Simulation summary

When neutral V_{Ca} (site 1 of 4) in intermetallic Ca₆RhPt in Amm2 (24-atom simulation cell) is calculated with DFT (r2SCAN), the largest shift of a host atom is 0.327 Å.
When neutral Bᵢ in intermetallic CrRu₂Co in P4/mmm (32-atom simulation cell) is calculated with DFT (r2SCAN) (remark: doubtful), the largest shift of a host atom is 0.194 Å.